Simulation summary

MGGAC run on MgSiO3 post-perovskite (Cmcm, No. 63), Nb_Si, 1-in-12 replacement finished: theoretical max. energy gap near EF = 2.560 eV, theoretical HOMO-LUMO gap = 1.457 eV; vs observed: undoped MgSiO3 (enstatite, Pbca): band gap = 8.8 eV (300 K, normal-incidence specular reflectance)
r2SCAN+rVV10 run on Cd3S2Te (P3m1, No. 156), neutral Cd_Te, 24-atom supercell (remark: doubtful) finished: theoretical max. energy gap near EF = 0.828 eV
LDA run on Al7P6As (Imm2, No. 44), Si_Al (site 1 of 4), 1-in-14 replacement finished: theoretical max. energy gap near EF = 1.271 eV, theoretical HOMO-LUMO gap = 0.000 eV
r2SCAN+rVV10 run on CsPb2F5 (I4/mmm), Cl substituting for F (4-fold site), 1 in 20 finished: theoretical max. energy gap near EF = 3.818 eV, theoretical HOMO-LUMO gap = 3.818 eV